DFT results

BaSbSe$_2$F (space group #14), sodium atom occupying a barium lattice site, substituted fraction x = 1/8 by SevenNet-0+D3(BJ) (machine-learned potential) => substitution energy 3.27 eV
MnFeCo2Ni4 (space group P4mm), Au substituting for Ni (next to 4 Co, 4 Fe and 4 Ni), 1 in 16 by PET-OMat-S (machine-learned potential) => substitution energy 0.64 eV
Cu2GeTe3 (space group Cc), Pb substituting for Ge, 1 in 6 by HSE06 => substitution energy 0.19 eV
magnesium orthosilicate (space group #164), gallium atom occupying a magnesium lattice site (site 1 of 2), substituted fraction x = 1/12 by vdW-DF-cx (remark: doubtful: it includes the strain energy of another functional's geometry) => substitution energy 4.44 eV
diplatinum silicide (space group #157), tungsten atom occupying a platinum lattice site (4-fold site), substituted fraction x = 1/18 by HSE06 (remark: doubtful: it includes the strain energy of another functional's geometry) => substitution energy 3.22 eV
CaNi$_4$Ga$_8$ (space group #12), aluminum atom occupying a nickel lattice site, substituted fraction x = 1/8 by r2SCAN+rVV10 (remark: doubtful: it includes the strain energy of another functional's geometry) => substitution energy 1.00 eV
BaZrAs$_2$O$_8$ (space group #147), germanium atom occupying an arsenic lattice site, substituted fraction x = 1/6 by PET-OMat-S (machine-learned potential) => substitution energy 0.40 eV
ZnSb2Te (space group R3m), Se substituting for Te, 1 in 7 by r2SCAN+D4 => substitution energy -0.46 eV